Simulation summary

With r2SCAN meta-GGA, we obtain for an O atom (bonded to 2 Ga and 1 Zn; 2.49 Å from the defect) at an O vacancy holding one H (charge -1; as H on metal; the missing O was bonded to 2 Ga and 1 Zn; nearest metals Zn at 1.2 Å, Ga at 1.8 Å, Ga at 2.2 Å, Zn at 3.1 Å and Zn at 3.6 Å) in amorphous In-Ga-Zn-O (In:Ga:Zn = 1:3:2) (remark: such values missed their lab check; a learned potential made the glass; metals trap two of the electrons, and in HSE06 such forms are almost never as stable as charge +1; includes a lasting rearrangement of the glass) a ¹⁷O quadrupole coupling constant (C_Q) of 5.94 MHz and a η<sub>Q</sub> of 0.39.
With transition-state theory on rev-vdW-DF2//r2SCAN+rVV10, we obtain for the reaction SiCl4(g) → SiCl3* + Cl* (dissociative adsorption) at the two atoms of one dimer (bare Ge and bare Ge) on H-terminated Si(001)-(2×1) except at the reaction site (slab model with a 2.36 nm² lateral cell) (remark: r2SCAN+rVV10 missed its lab check on barriers) a log10 of the rate coefficient in s⁻¹ for crossing the barrier out of the adsorbed state at 800 °C of 9.5 and a log10 of the rate coefficient in s⁻¹ for crossing the barrier out of the adsorbed state at 1000 °C of 9.9.
With DD-PBE0 on r2SCAN geometries, we obtain for Al_i in amorphous TeO<sub>2</sub> (electron chemical potential at midgap) (remark: not checked against measurements; a learned potential made the glass) an equilibrium charge state of 3 e.
With scalar-relativistic ωB97M-V, we obtain for an isolated pair of neutral Al and Au atoms (lowest electronic state found, classical scattering by the repulsive part of the potential, by centre-of-mass energy) (remark: not checked against measurements) an elastic momentum-transfer cross section Q<sub>m</sub> at 100 eV of 3.99 Å², an elastic momentum-transfer cross section Q<sub>m</sub> at 300 eV of 2.47 Å², an elastic momentum-transfer cross section Q<sub>m</sub> at 1000 eV of 1.28 Å² and an elastic momentum-transfer cross section Q<sub>m</sub> at 3000 eV of 0.645 Å².